Crystal  System  Theory  Remark  Result
F_O in low-density a-InGaZnO4 (5.24 g/cm³)  O site originally coordinated by two Ga at 1.80 and 1.87 Å and one Zn at 1.95 Å  DD-PBE0  a learned potential made the glass; not checked against measurements; one site in one model  reaction energy of filling the O vacancy (negative if favourable) (from ½F2, charge 0 when empty and +1 when filled, Fermi level at the conduction band minimum) -3.76 eV; reaction energy of filling the O vacancy (negative if favourable) (from ½F2, charge +2 when empty and +1 when filled, Fermi level at the conduction band minimum) -4.55 eV
N on O's site in amorphous In-Ga-Zn oxide (In:Ga:Zn = 4:2:3)  at an O site originally bonded to Zn at 1.94 Å, In at 2.12 Å, In at 2.24 Å, In at 2.28 Å  r²SCAN  a learned potential made the glass; not checked against measurements, and a related check on crystals missed; one site in one model  reaction energy of filling the O vacancy (negative if favourable) (from ½N2, charge 0 when empty and -1 when filled, Fermi level at the conduction band minimum) 0.45 eV; reaction energy of filling the O vacancy (negative if favourable) (from ½N2, charge +2 when empty and -1 when filled, Fermi level at the conduction band minimum) 0.90 eV
substitutional nitrogen impurity (N_O) in amorphous In2O3  site: O, original coordination: 4 In (2.09, 2.14, 2.21, 2.27 Å)  r²SCAN  a learned potential made the glass; not checked against measurements, and a related check on crystals missed; one site in one model  reaction energy of filling the O vacancy (negative if favourable) (from ½N2, charge 0 when empty and -1 when filled, Fermi level at the conduction band minimum) 1.27 eV; reaction energy of filling the O vacancy (negative if favourable) (from ½N2, charge +2 when empty and -1 when filled, Fermi level at the conduction band minimum) 2.13 eV
F_O defect in a-In-Ga-Zn-O with a cation ratio of In:Ga:Zn = 4:1:1  site: O, original coordination: 4 In (2.05, 2.18, 2.26, 2.46 Å)  HISS  a learned potential made the glass; not checked against measurements; one site in one model  reaction energy of filling the O vacancy (negative if favourable) (from ½F2, charge 0 when empty and +1 when filled, Fermi level at the conduction band minimum) -5.04 eV; reaction energy of filling the O vacancy (negative if favourable) (from ½F2, charge +2 when empty and +1 when filled, Fermi level at the conduction band minimum) -4.77 eV
O-site F in amorphous In-Ga mixed oxide ([In]:[Ga] = 2:1)  where the host O had one 1.83 Å bond to Ga and two bonds to In of 2.03 and 2.11 Å  HISS  a learned potential made the glass; not checked against measurements; one site in one model  reaction energy of filling the O vacancy (negative if favourable) (from ½F2, charge 0 when empty and +1 when filled, Fermi level at the conduction band minimum) -4.50 eV; reaction energy of filling the O vacancy (negative if favourable) (from ½F2, charge +2 when empty and +1 when filled, Fermi level at the conduction band minimum) -4.66 eV
O-site N in amorphous In-Zn mixed oxide ([In]:[Zn] = 1:2)  site: O, original coordination: 4 In (2.11, 2.13, 2.26, 2.32 Å)  HSE  a learned potential made the glass; not checked against measurements, and a related check on crystals missed; one site in one model  reaction energy of filling the O vacancy (negative if favourable) (from ½N2, charge 0 when empty and -1 when filled, Fermi level at the conduction band minimum) 0.78 eV; reaction energy of filling the O vacancy (negative if favourable) (from ½N2, charge +2 when empty and -1 when filled, Fermi level at the conduction band minimum) 0.42 eV
N_O defect in a-In-Ga-Zn-O with a cation ratio of In:Ga:Zn = 3:1:2  where the host O had one 1.80 Å bond to Ga and two bonds to In of 2.07 and 2.24 Å  DD-PBE0  a learned potential made the glass; not checked against measurements, and a related check on crystals missed; one site in one model  reaction energy of filling the O vacancy (negative if favourable) (from ½N2, charge 0 when empty and -1 when filled, Fermi level at the conduction band minimum) 0.61 eV; reaction energy of filling the O vacancy (negative if favourable) (from ½N2, charge +2 when empty and -1 when filled, Fermi level at the conduction band minimum) 0.29 eV
O-site N in amorphous In-Zn mixed oxide ([In]:[Zn] = 1:5)  at an O site with original bond lengths of 2.02, 2.04 and 2.05 Å (Zn–O) and 2.30 Å (In–O)  HSE06 (relaxed in HSE06)  a learned potential made the glass; not checked against measurements, and a related check on crystals missed; one site in one model  reaction energy of filling the O vacancy (negative if favourable) (from ½N2, charge 0 when empty and -1 when filled, Fermi level at the conduction band minimum) 0.06 eV; reaction energy of filling the O vacancy (negative if favourable) (from ½N2, charge +2 when empty and -1 when filled, Fermi level at the conduction band minimum) 0.22 eV
O-site Cl in amorphous In-Zn mixed oxide ([In]:[Zn] = 2:1)  per-site values, averaged  HSE  a learned potential made the glass; not checked against measurements; the sites that gave a value needn't be typical  reaction energy of filling the O vacancy (negative if favourable) (from ½Cl2, charge 0 when empty and +1 when filled, Fermi level at the conduction band minimum) -2.01 eV
O-site F in amorphous In-Zn mixed oxide ([In]:[Zn] = 1:1)  where the host O had one 1.95 Å bond to Zn and two bonds to In of 2.05 and 2.11 Å  HSE  a learned potential made the glass; not checked against measurements; one site in one model  reaction energy of filling the O vacancy (negative if favourable) (from ½F2, charge 0 when empty and +1 when filled, Fermi level at the conduction band minimum) -4.41 eV; reaction energy of filling the O vacancy (negative if favourable) (from ½F2, charge +2 when empty and +1 when filled, Fermi level at the conduction band minimum) -4.35 eV
N_O defect in a-In-Ga-Zn-O with a cation ratio of In:Ga:Zn = 5:1:3  original O-site coordination: 1 Ga + 3 In at 1.88, 2.16, 2.18 and 2.23 Å, respectively  HISS  a learned potential made the glass; not checked against measurements, and a related check on crystals missed; one site in one model  reaction energy of filling the O vacancy (negative if favourable) (from ½N2, charge 0 when empty and -1 when filled, Fermi level at the conduction band minimum) 0.65 eV; reaction energy of filling the O vacancy (negative if favourable) (from ½N2, charge +2 when empty and -1 when filled, Fermi level at the conduction band minimum) 0.89 eV
N_O defect in a-In-Ga-Zn-O with a cation ratio of In:Ga:Zn = 2:1:1  original O-site coordination: 1 Zn + 3 In at 1.98, 2.07, 2.15 and 2.28 Å, respectively  HSE  a learned potential made the glass; not checked against measurements, and a related check on crystals missed; one site in one model  reaction energy of filling the O vacancy (negative if favourable) (from ½N2, charge 0 when empty and -1 when filled, Fermi level at the conduction band minimum) 1.31 eV; reaction energy of filling the O vacancy (negative if favourable) (from ½N2, charge +2 when empty and -1 when filled, Fermi level at the conduction band minimum) 0.97 eV
F_O defect in a-In-Ga-Zn-O with a cation ratio of In:Ga:Zn = 1:3:6  original O-site coordination: 1 Ga + 3 Zn at 1.87, 1.97, 2.05 and 2.05 Å, respectively  HSE  a learned potential made the glass; not checked against measurements; one site in one model; includes a lasting rearrangement of the glass  reaction energy of filling the O vacancy (negative if favourable) (from ½F2, charge 0 when empty and +1 when filled, Fermi level at the conduction band minimum) -4.58 eV; reaction energy of filling the O vacancy (negative if favourable) (from ½F2, charge +2 when empty and +1 when filled, Fermi level at the conduction band minimum) -4.68 eV
O-site F in amorphous In-Ga mixed oxide ([In]:[Ga] = 1:1)  at the oxygen site bound to gallium at 1.82 and 2.01 Å and to indium at 2.16 and 2.20 Å prior to defect formation  r²SCAN  a learned potential made the glass; not checked against measurements; one site in one model  reaction energy of filling the O vacancy (negative if favourable) (from ½F2, charge 0 when empty and +1 when filled, Fermi level at the conduction band minimum) -4.50 eV; reaction energy of filling the O vacancy (negative if favourable) (from ½F2, charge +2 when empty and +1 when filled, Fermi level at the conduction band minimum) -3.44 eV
N on O's site in amorphous In-Ga-Zn oxide (In:Ga:Zn = 3:2:1)  at an O site originally bonded to Ga at 1.82 Å, Zn at 1.88 Å, In at 2.14 Å  HSE  a learned potential made the glass; not checked against measurements, and a related check on crystals missed; one site in one model  reaction energy of filling the O vacancy (negative if favourable) (from ½N2, charge 0 when empty and -1 when filled, Fermi level at the conduction band minimum) 0.87 eV; reaction energy of filling the O vacancy (negative if favourable) (from ½N2, charge +2 when empty and -1 when filled, Fermi level at the conduction band minimum) 0.91 eV
N on O's site in amorphous Ga2O3  at an O site originally bonded to Ga at 1.90 Å, Ga at 1.90 Å, Ga at 1.98 Å  HSE06 (relaxed in HSE06)  a learned potential made the glass; not checked against measurements, and a related check on crystals missed; one site in one model  reaction energy of filling the O vacancy (negative if favourable) (from ½N2, charge 0 when empty and -1 when filled, Fermi level at the conduction band minimum) -1.24 eV; reaction energy of filling the O vacancy (negative if favourable) (from ½N2, charge +2 when empty and -1 when filled, Fermi level at the conduction band minimum) -2.52 eV